Computed values

GGA-PBEsol predicts that Au4Ag4Ge [No. 139] has a bulk elastic modulus of 135 GPa. r²SCAN predicts that SbP [No. 12] (under an applied pressure of 1 GPa) has a DOS near E_F (about ±0.2 eV) of 0.208 states/eV per atom and a Fermi velocity averaged over the Fermi surface of 10.57 10⁵ m/s.